Calculated properties

formula  space group  system  functional  lattice constant a [angstrom]  b lattice parameter [angstrom]  unit-cell edge length c [angstrom]  average bond length at the dopant site (4 nearest neighbors) [angstrom]  change in average atomic volume [%]
ZnHg3S2Se2  Pmm2  P_S defect (next to 4 Hg), site fraction 1/8  r2SCAN  4.130  8.383  5.967  2.443  -0.274